Simulation summary

PBE+D3(BJ) predicts that a two-dimensional crystal of BiSbSe<sub>2</sub>Te (space group R3m, #160) (1 layer) has a cleaving energy of 0.44 J/m2.

DFT (PBEsol) predicts that a neutral Zn-site vacancy (site 3 of 3) in HgZn<sub>3</sub>Se<sub>2</sub>Te<sub>2</sub> (space group Pmm2, #25) (32-atom cell) has an average outward displacement of the defect's nearest neighbors of -0.169 Å and a maximum atomic displacement in the host lattice of 0.259 Å.

r2SCAN meta-GGA predicts that a neutral In-site vacancy in BaInBO<sub>3</sub>F<sub>2</sub> (space group P-62c, #190) (48-atom cell, from the pure elements) (remark: doubtful: it includes the strain energy of another functional's geometry) has a formation energy E<sub>f</sub> of 8.67 eV.

DFT (PBE) predicts that WTeMoO<sub>9</sub> (space group P3m1, #156) has an atomic volume of 13.8 Å^3/atom.

optB88-vdW predicts that the (11-20) facet of MgPb<sub>3</sub> (space group P-6m2, #187) (3.5 Å film) has a work function of 3.70 eV.

MACE-MPA-0 (machine-learned potential) gives Sn<sub>2</sub>SeO<sub>3</sub> (space group R-3m, #166) an elastic constant C<sub>44</sub> of 39.66 GPa, a highest Γ-point phonon frequency of the simulation cell of 495.4 cm^-1, a Poisson's ratio (Hill) of 0.296, a polycrystalline P-wave velocity of 4.676 km s⁻¹, a shear sound speed (polycrystalline) of 2.518 km s⁻¹ and a Debye temperature from elastic constants of 321.5 K.

r2SCAN+rVV10 predicts that a two-dimensional crystal of SnO (space group Pmn2<sub>1</sub>, #31) (2 layers) has a CBM depth below vacuum of 3.08 eV. Measurements on SnO (P4/nmm) find an electron affinity of 3.8 eV (printed film about 4 nm thick, UPS).

PET-OMat-S (machine-learned potential) gives Hf incorporated on the Nb sublattice in ScSi<sub>2</sub>NbO<sub>8</sub> (space group I-4m2, #119) (1 in 4) a substitution energy of -1.97 eV.